formula & symmetry & theory & result \\
\hline
K5Hf2F13 & C2/m & r2SCAN meta-GGA & per-atom electron population of the occupied K(3p) states 6.0; DOS-weighted average of E − E$_{VBM}$ over occupied K 3p states -9.25 eV; per-atom electron population of the occupied Hf(5d) states 1.4; DOS-weighted average of E − E$_{VBM}$ over occupied Hf 5d states -2.44 eV; per-atom electron population of the occupied F(2p) states 5.7; DOS-weighted average of E − E$_{VBM}$ over occupied F 2p states -1.31 eV \\
CH4MoN2O4 & P2/c & r2SCAN+rVV10 & per-atom electron population of the occupied N(2p) states 4.2; DOS-weighted average of E − E$_{VBM}$ over occupied N 2p states -4.83 eV; per-atom electron population of the occupied H(1s) states 0.5; DOS-weighted average of E − E$_{VBM}$ over occupied H 1s states -7.22 eV \\
Ac$_{2}$(CN$_{2}$)S$_{2}$ & No. 12 & r2SCAN meta-GGA & per-atom electron population of the occupied N(2p) states 3.8; DOS-weighted average of E − E$_{VBM}$ over occupied N 2p states -3.38 eV; per-atom electron population of the occupied S(3p) states 4.6; DOS-weighted average of E − E$_{VBM}$ over occupied S 3p states -1.01 eV \\
Cs2SnBr2F4 & I4/mmm & r2SCAN+rVV10 & per-atom electron population of the occupied Cs(5p) states 6.0; DOS-weighted average of E − E$_{VBM}$ over occupied Cs 5p states -5.89 eV; per-atom electron population of the occupied Sn(5s) states 0.7; DOS-weighted average of E − E$_{VBM}$ over occupied Sn 5s states -6.33 eV; per-atom electron population of the occupied Sn(5p) states 0.9; DOS-weighted average of E − E$_{VBM}$ over occupied Sn 5p states -3.58 eV \\
BaLa$_{2}$In$_{2}$S$_{7}$ & No. 55 & r2SCAN meta-GGA & per-atom electron population of the occupied Ba(5p) states 6.0; DOS-weighted average of E − E$_{VBM}$ over occupied Ba 5p states -12.38 eV; per-atom electron population of the occupied La(5d) states 1.7; per-atom electron population of the occupied La(4f) states 0.2; DOS-weighted average of E − E$_{VBM}$ over occupied La 4f states -1.42 eV; per-atom electron population of the occupied In(5s) states 0.9 \\
Cs$_{2}$AuHCl$_{6}$ & No. 139 & r2SCAN+rVV10 & per-atom electron population of the occupied Cl(3p) states 5.5; DOS-weighted average of E − E$_{VBM}$ over occupied Cl 3p states -1.52 eV \\
Ce2Ni12P7 & P-6 & r2SCAN meta-GGA & per-atom electron population of the occupied Ce(5d) states 2.8; centroid of the occupied Ce 5d PDOS (E$_{F}$ = 0) -3.64 eV; per-atom electron population of the occupied Ce(4f) states 1.1; centroid of the occupied Ce 4f PDOS (E$_{F}$ = 0) -0.85 eV; per-atom electron population of the occupied Ni(3d) states 8.8; centroid of the occupied Ni 3d PDOS (E$_{F}$ = 0) -2.39 eV \\
Mg$_{5}$PdPt$_{4}$ & No. 123 & r2SCAN meta-GGA & per-atom electron population of the occupied Pd(4d) states 9.6; centroid of the occupied Pd 4d PDOS (E$_{F}$ = 0) -3.16 eV; per-atom electron population of the occupied Pt(5d) states 9.4; centroid of the occupied Pt 5d PDOS (E$_{F}$ = 0) -3.35 eV \\
Ni$_{3}$Ge$_{2}$ & No. 51 & r2SCAN meta-GGA & per-atom electron population of the occupied Ni(3d) states 8.9; centroid of the occupied Ni 3d PDOS (E$_{F}$ = 0) -2.36 eV; per-atom electron population of the occupied Ge(4s) states 1.5; centroid of the occupied Ge 4s PDOS (E$_{F}$ = 0) -9.58 eV; per-atom electron population of the occupied Ge(4p) states 3.0; centroid of the occupied Ge 4p PDOS (E$_{F}$ = 0) -4.39 eV \\
Ca$_{2}$La$_{3}$YTe$_{6}$ & No. 12 & r2SCAN+rVV10 & per-atom electron population of the occupied Te(5p) states 4.7; centroid of the occupied Te 5p PDOS (E$_{F}$ = 0) -4.03 eV \\
Ba$_{8}$MgIn$_{2}$ & No. 71 & r2SCAN meta-GGA & per-atom electron population of the occupied Ba(5p) states 6.0; centroid of the occupied Ba 5p PDOS (E$_{F}$ = 0) -14.55 eV; per-atom electron population of the occupied In(5s) states 1.7; centroid of the occupied In 5s PDOS (E$_{F}$ = 0) -4.84 eV; per-atom electron population of the occupied In(5p) states 3.6; centroid of the occupied In 5p PDOS (E$_{F}$ = 0) -0.80 eV \\
La$_{8}$CoRhAu$_{2}$ & No. 10 & r2SCAN meta-GGA & per-atom electron population of the occupied La(5d) states 2.2; centroid of the occupied La 5d PDOS (E$_{F}$ = 0) -1.43 eV; per-atom electron population of the occupied La(4f) states 0.2; centroid of the occupied La 4f PDOS (E$_{F}$ = 0) -1.58 eV; per-atom electron population of the occupied Co(3d) states 7.9; centroid of the occupied Co 3d PDOS (E$_{F}$ = 0) -1.81 eV \\
CaMnCuGe$_{2}$ & No. 119 & r2SCAN meta-GGA & per-atom electron population of the occupied Mn(3d) states 5.6; centroid of the occupied Mn 3d PDOS (E$_{F}$ = 0) -3.20 eV; per-atom electron population of the occupied Cu(3d) states 9.7; centroid of the occupied Cu 3d PDOS (E$_{F}$ = 0) -3.35 eV; per-atom electron population of the occupied Ge(4s) states 1.5; centroid of the occupied Ge 4s PDOS (E$_{F}$ = 0) -9.05 eV \\
Ba$_{7}$Bi(BO$_{3}$)$_{6}$ & No. 148 & r2SCAN meta-GGA & per-atom electron population of the occupied B(2p) states 1.1; DOS-weighted average of E − E$_{VBM}$ over occupied B 2p states -4.38 eV; per-atom electron population of the occupied O(2p) states 5.1; DOS-weighted average of E − E$_{VBM}$ over occupied O 2p states -2.86 eV \\
Hf$_{2}$Pt$_{2}$Au & No. 127 & r2SCAN meta-GGA & per-atom electron population of the occupied Hf(5d) states 3.0; centroid of the occupied Hf 5d PDOS (E$_{F}$ = 0) -3.30 eV; per-atom electron population of the occupied Pt(5d) states 8.9; centroid of the occupied Pt 5d PDOS (E$_{F}$ = 0) -4.25 eV; per-atom electron population of the occupied Au(5d) states 9.6; centroid of the occupied Au 5d PDOS (E$_{F}$ = 0) -4.70 eV \\
VIrSi & No. 187 & r2SCAN meta-GGA & per-atom electron population of the occupied V(3d) states 3.9; centroid of the occupied V 3d PDOS (E$_{F}$ = 0) -1.89 eV; per-atom electron population of the occupied Ir(5d) states 8.0; centroid of the occupied Ir 5d PDOS (E$_{F}$ = 0) -3.72 eV; per-atom electron population of the occupied Si(3p) states 2.9; centroid of the occupied Si 3p PDOS (E$_{F}$ = 0) -4.54 eV \\
Y$_{2}$Fe$_{3}$Ir & No. 194 & r2SCAN meta-GGA & per-atom electron population of the occupied Y(4d) states 2.3; centroid of the occupied Y 4d PDOS (E$_{F}$ = 0) -2.20 eV; per-atom electron population of the occupied Fe(3d) states 6.7; centroid of the occupied Fe 3d PDOS (E$_{F}$ = 0) -2.60 eV; per-atom electron population of the occupied Ir(5d) states 8.1; centroid of the occupied Ir 5d PDOS (E$_{F}$ = 0) -2.93 eV \\
SrInSnBi & No. 47 & r2SCAN+rVV10 & per-atom electron population of the occupied In(5s) states 1.6; centroid of the occupied In 5s PDOS (E$_{F}$ = 0) -4.71 eV; per-atom electron population of the occupied In(5p) states 1.9; per-atom electron population of the occupied Sn(5s) states 1.7; centroid of the occupied Sn 5s PDOS (E$_{F}$ = 0) -6.82 eV; per-atom electron population of the occupied Sn(5p) states 2.7 \\
Sr$_{2}$Au$_{7}$Ge & No. 115 & r2SCAN meta-GGA & per-atom electron population of the occupied Au(5d) states 9.8; centroid of the occupied Au 5d PDOS (E$_{F}$ = 0) -4.42 eV; per-atom electron population of the occupied Ge(4s) states 1.8; centroid of the occupied Ge 4s PDOS (E$_{F}$ = 0) -8.12 eV; per-atom electron population of the occupied Ge(4p) states 3.0; centroid of the occupied Ge 4p PDOS (E$_{F}$ = 0) -3.25 eV \\
V$_{12}$Sn$_{3}$Bi & No. 47 & r2SCAN meta-GGA & per-atom electron population of the occupied Bi(6s) states 1.6; centroid of the occupied Bi 6s PDOS (E$_{F}$ = 0) -12.44 eV; per-atom electron population of the occupied Bi(6p) states 3.7; centroid of the occupied Bi 6p PDOS (E$_{F}$ = 0) -4.29 eV \\
Mn5B2P & I4/mcm & r2SCAN meta-GGA & per-atom electron population of the occupied Mn(3d) states 5.9; centroid of the occupied Mn 3d PDOS (E$_{F}$ = 0) -2.37 eV; per-atom electron population of the occupied B(2p) states 2.7; centroid of the occupied B 2p PDOS (E$_{F}$ = 0) -4.57 eV; per-atom electron population of the occupied P(3p) states 3.8; centroid of the occupied P 3p PDOS (E$_{F}$ = 0) -5.57 eV \\
C$_{18}$H$_{16}$O$_{5}$ & No. 2 & r2SCAN+rVV10 & per-atom electron population of the occupied C(2p) states 2.7; DOS-weighted average of E − E$_{VBM}$ over occupied C 2p states -5.34 eV; per-atom electron population of the occupied H(1s) states 0.7; DOS-weighted average of E − E$_{VBM}$ over occupied H 1s states -5.79 eV; per-atom electron population of the occupied O(2p) states 4.2; DOS-weighted average of E − E$_{VBM}$ over occupied O 2p states -4.64 eV \\
BiInRuO$_{6}$ & No. 163 & r2SCAN meta-GGA & per-atom electron population of the occupied In(5p) states 0.7; centroid of the occupied In 5p PDOS (E$_{F}$ = 0) -3.97 eV; per-atom electron population of the occupied Ru(4d) states 5.5; centroid of the occupied Ru 4d PDOS (E$_{F}$ = 0) -4.34 eV; per-atom electron population of the occupied O(2p) states 4.8; centroid of the occupied O 2p PDOS (E$_{F}$ = 0) -3.09 eV \\
Y$_{2}$NbIr$_{4}$Ge$_{3}$ & No. 115 & r2SCAN meta-GGA & per-atom electron population of the occupied Y(4d) states 2.0; centroid of the occupied Y 4d PDOS (E$_{F}$ = 0) -2.75 eV; per-atom electron population of the occupied Nb(4d) states 4.2; centroid of the occupied Nb 4d PDOS (E$_{F}$ = 0) -3.01 eV; per-atom electron population of the occupied Ir(5d) states 8.1; centroid of the occupied Ir 5d PDOS (E$_{F}$ = 0) -3.26 eV \\
EuAl3CmO7 & Cmm2 & r2SCAN meta-GGA & Cm 6d PDOS per atom integrated over occupied states 1.1; Cm 6d band centre vs. E$_{F}$ (occupied states) -6.90 eV; Cm 5f PDOS per atom integrated over occupied states 7.1; Cm 5f band centre vs. E$_{F}$ (occupied states) -4.66 eV; per-atom electron population of the occupied O(2p) states 5.1; centroid of the occupied O 2p PDOS (E$_{F}$ = 0) -6.62 eV \\
Y$_{3}$Ru$_{2}$Zn$_{4}$ & No. 12 & r2SCAN meta-GGA & per-atom electron population of the occupied Y(4d) states 2.3; centroid of the occupied Y 4d PDOS (E$_{F}$ = 0) -2.16 eV; per-atom electron population of the occupied Ru(4d) states 7.8; centroid of the occupied Ru 4d PDOS (E$_{F}$ = 0) -1.73 eV; per-atom electron population of the occupied Zn(3d) states 9.9; centroid of the occupied Zn 3d PDOS (E$_{F}$ = 0) -7.31 eV \\
W4Ni2C & Fd-3m & r2SCAN meta-GGA & per-atom electron population of the occupied W(5d) states 4.9; centroid of the occupied W 5d PDOS (E$_{F}$ = 0) -3.45 eV; per-atom electron population of the occupied Ni(3d) states 8.7; centroid of the occupied Ni 3d PDOS (E$_{F}$ = 0) -2.66 eV; per-atom electron population of the occupied C(2p) states 3.3; centroid of the occupied C 2p PDOS (E$_{F}$ = 0) -5.81 eV \\
WMoTe3Se & P-6m2 & r2SCAN+rVV10 & per-atom electron population of the occupied Te(5p) states 4.1; DOS-weighted average of E − E$_{VBM}$ over occupied Te 5p states -3.25 eV; per-atom electron population of the occupied Se(4p) states 4.2; DOS-weighted average of E − E$_{VBM}$ over occupied Se 4p states -3.82 eV \\
Ag3HfBr2F6 & C2/m & r2SCAN meta-GGA & per-atom electron population of the occupied F(2p) states 5.6; centroid of the occupied F 2p PDOS (E$_{F}$ = 0) -3.87 eV \\
CoZnGe & No. 129 & r2SCAN meta-GGA & per-atom electron population of the occupied Ge(4p) states 3.4; centroid of the occupied Ge 4p PDOS (E$_{F}$ = 0) -3.87 eV \\
NbIr4Al5 & P4/mmm & r2SCAN meta-GGA & per-atom electron population of the occupied Nb(4d) states 4.4; centroid of the occupied Nb 4d PDOS (E$_{F}$ = 0) -2.35 eV; per-atom electron population of the occupied Ir(5d) states 8.2; centroid of the occupied Ir 5d PDOS (E$_{F}$ = 0) -4.10 eV; per-atom electron population of the occupied Al(3p) states 2.1; centroid of the occupied Al 3p PDOS (E$_{F}$ = 0) -5.20 eV \\
PtAuBi$_{6}$ & No. 148 & r2SCAN+rVV10 & per-atom electron population of the occupied Bi(6p) states 3.1; centroid of the occupied Bi 6p PDOS (E$_{F}$ = 0) -2.92 eV \\